Computed values

We ran LAK on Ba2SrSnO (space group P4/mmm) (remark: doubtful: the cell and its end members may not have kept one structure) and found that its mixing energy relative to Ba3SnO and Sr3SnO in the Pm-3m structure is 24.91 meV atom⁻¹.